{"compound": "a free-standing (110) film of 8 cation layers cut from polar orthorhombic (Pca21) ZrO2", "system": "polar axis c, with 5 H2O taken up on each face per 37 Å² cell", "method": "r2SCAN+rVV10", "remark": "not checked against measurements", "surface stress along the cell's 5.08 Å edge (positive if tensile) [N/m]": -0.76, "surface stress perpendicular to the cell's 5.08 Å edge (positive if tensile) [N/m]": -1.19, "magnitude of the shear surface stress along the cell's 5.08 Å edge [N/m]": 0.00}